DFT results

According to mBJ, RbScTe2 [R-3m] has a calculated electronic band gap of 1.45 eV.
At the HSE06 level, YAgO2 [P63/mmc] (at 8 GPa) shows a calculated electronic band gap of 4.01 eV.
According to PBEsol+SOC, AgNi₅ [P4/mmm] (fixed Ni₅Cu cell) has a calculated electronic band gap of 0.00 eV.
According to MS2, CaMg7Se8 [F-43m] has a calculated electronic band gap of 3.24 eV.
At the GLLB-SC level, GeSi2 [I41/amd] shows a calculated electronic band gap of 0.82 eV.
At the HSE06 level, α-Sn [Fd-3m] (-2.4% biaxial strain in the (001) plane) shows a calculated electronic band gap of 0.00 eV. As measured, unstrained Sn (α (gray tin), Fd-3m) has a band gap of 0.0 eV (zero-gap).
According to HSE06, AuKO₂ [Cmcm] (biaxial ε_∥ = +0.75%, (001) plane) has a calculated electronic band gap of 3.23 eV.
According to M06-SX, GeSb₂S₂Te₂ [R3m] has a calculated electronic band gap of 0.22 eV.
According to r2SCAN+SOC, CuIr₂Ta [I4/mmm] has a calculated electronic band gap of 0.00 eV.
According to r²SCAN, Au₂Fe₂La₃ [C2/m] has a calculated electronic band gap of 0.00 eV.
According to HSE06, Ni₂CaSi₂N [I4/mmm] has a calculated electronic band gap of 0.00 eV.
According to HSE06, Lu2AlSi2 [Immm] has a calculated electronic band gap of 0.00 eV.